Computed values

crystal  space group  functional  remark  theoretical smallest vertical QP gap minus fundamental QP gap (G₀W₀ without e–h interaction) [eV]
chalcopyrite MgSiAs₂  -  G0W0 from r2SCAN  -  0.00
Rb₂LiPO₄  Cmc2₁, no. 36  G0W0 from r2SCAN  -  0.04
NaInSi₂O₆ pyroxene  -  G0W0 from r2SCAN  -  0.14
Mo2Te3Se  P3m1  G0W0 from r2SCAN  -  0.09
Ca4Ta2O9  P-3c1  G0W0 from r2SCAN  -  0.00
K2MoO4  C2/m  G0W0 from r2SCAN  -  0.22
CdGe₂O₅  P1̄, no. 2  G0W0 from r2SCAN  -  0.17
CsMoO₂F₃  Imma, no. 74  G0W0 from r2SCAN  -  0.03
Bi₆MoO₁₂  R3̄, no. 148  G0W0 from r2SCAN  -  0.31
Ca2Sn3O8  C2/m  G0W0 from r2SCAN  -  0.30
Mg₂InSbO₆  R3, no. 146  G0W0 from r2SCAN  -  0.11
huanzalaite (MgWO₄)  -  G0W0 from r2SCAN  -  0.03
ZnAl₄As₄Se  R3m, no. 160  G0W0 from r2SCAN  -  0.31
CsSmSiS₄  P2₁2₁2₁, no. 19  G0W0 from r2SCAN  4f levels left out  0.03
clinoenstatite-type MgGeO₃  -  G0W0 from r2SCAN  -  0.16
Na2HfS3  C2/m  G0W0 from r2SCAN  -  0.15
Pd3P2S8  P-3m1  G0W0 from r2SCAN  -  0.10
TiSnO₄  P4̄2₁m, no. 113  G0W0 from r2SCAN  -  0.00
beta-Li₂BeSiO₄  -  G0W0 from r2SCAN  -  0.29
La4Ti3O12  R-3  G0W0 from r2SCAN  -  0.00
K₄Hf₅O₁₂  P3̄m1, no. 164  G0W0 from r2SCAN  -  0.00
YAlSiO₅  Pbam, no. 55  G0W0 from r2SCAN  -  0.02
Zn₂SiO₄ phase IV  -  G0W0 from r2SCAN  -  0.00
Cd₃BeS₄  I4̄2m, no. 121  G0W0 from r2SCAN  -  0.00